First-principles data

Crystal; System; Method; Electron affinity χ of the lowest-energy surface from G_0W_0 [eV]; G₀W₀ ionization energy (IE) of the lowest-energy facet [eV]
orthorhombic magnesium silicon nitride; (100) facet; G0W0 from r²SCAN, with the vacuum from r²SCAN; 0.73; 7.01
benitoite-type BaO9Si4; (11-22) facet; G0W0 from r²SCAN, with the vacuum from r²SCAN; 1.99; 9.64